Simulation summary

Q: What does r²SCAN give for Ba1 Cu1 Si2 Zn1 (No. 119)?
A: The mean interband ε″ (800–2500 nm) is 14.

Task: estimate the r²SCAN result for As2 Ba1 Cu2 La1 (No. 164).
Answer: mean interband ε″ (800–2500 nm) 4.0

Task: estimate the r²SCAN result for Ge1 Sc1 (No. 63).
Answer: mean interband ε″ (800–2500 nm) 27

Task: estimate the r²SCAN result for C2 In1 Sn1 Zr4 (No. 187).
Answer: mean interband ε″ (800–2500 nm) 28

Task: estimate the r2SCAN+rVV10 result for Bi2 C1 La2 Sc2 (No. 139).
Answer: mean interband ε″ (800–2500 nm) 16

Q: What does r²SCAN give for Al1 V1 W4 (No. 12)?
A: The mean interband ε″ (800–2500 nm) is 37.

Q: What does r²SCAN give for Ge1 Hf1 S1 (No. 139)?
A: The mean interband ε″ (800–2500 nm) is 5.7.

Q: What does r²SCAN give for Fe6 Sn6 Y1 (No. 191)?
A: The mean interband ε″ (800–2500 nm) is 36.

Task: estimate the r²SCAN result for Pd1 Ta1 Ti1 (No. 129).
Answer: mean interband ε″ (800–2500 nm) 38

Q: What does r²SCAN give for Ta4NiGe (P4/mcc)?
A: The mean interband ε″ (800–2500 nm) is 37.

Task: estimate the r²SCAN result for Ca8 Pt1 Sn2 (No. 12).
Answer: mean interband ε″ (800–2500 nm) 24

Task: estimate the r²SCAN result for Ge4 Ir1 Rh3 Y2 (No. 115).
Answer: mean interband ε″ (800–2500 nm) 29

Q: What does r²SCAN give for Cu2 Hf1 (No. 139)?
A: The mean interband ε″ (800–2500 nm) is 30.

Q: What does r²SCAN give for Ni1 Sc2 Se1 (No. 63)?
A: The mean interband ε″ (800–2500 nm) is 20.

Task: estimate the r²SCAN result for Ge1 Mn1 Pu1 (No. 194).
Answer: mean interband ε″ (800–2500 nm) 25

Q: What does r²SCAN give for Ce1 Ru1 Si1 (No. 129)?
A: The mean interband ε″ (800–2500 nm) is 28.

Task: estimate the r²SCAN result for Nb1 Sc4 Zn5 (No. 123).
Answer: mean interband ε″ (800–2500 nm) 19

Task: estimate the r²SCAN result for LaRuSiN (P4/nmm).
Answer: mean interband ε″ (800–2500 nm) 23

Q: What does r²SCAN give for Mg1 Si1 Y1 (No. 189)?
A: The mean interband ε″ (800–2500 nm) is 21.

Task: estimate the r²SCAN result for La1 Os2 Si2 (No. 139).
Answer: mean interband ε″ (800–2500 nm) 22

Q: What does r²SCAN give for Mg1 Pd14 Sn1 (No. 123)?
A: The mean interband ε″ (800–2500 nm) is 49.

Task: estimate the r²SCAN result for Ge3 Ru4 Sc1 (No. 139).
Answer: mean interband ε″ (800–2500 nm) 8.1

Q: What does r²SCAN give for Ca3 Pd1 Si3 (No. 63)?
A: The mean interband ε″ (800–2500 nm) is 21.

Task: estimate the r²SCAN result for Ag3 Al1 Au4 (No. 123).
Answer: mean interband ε″ (800–2500 nm) 36